Calculated properties

LiGa2SbSe2 in P63mc, temperature: 300, carriers: electrons, doping: 19 | phonons at Γ and the response to a field (r²SCAN+rVV10) | static permittivity, as AMSET was given it 10.0 | polar phonon's effective energy 30 meV